Simulation summary

- bixbyite In2O3, Mo replacing In (MoIn), charge +2, spin 1/2, on the In site with 6 O at a mean 2.19 Å, about C2 symmetry, nucleus: In with 6 O at 2.10 to 2.44 Å, 3.44 Å from the atom with the most spin, mean of 2 alike: HSE quadrupole coupling eQVzz/h of ¹¹⁵In -91.5 MHz, field-gradient asymmetry η 0.73, net spin on the atom (in its Voronoi cell) 0.001 electrons, net s spin on the atom (in its PAW sphere) 0.001 electrons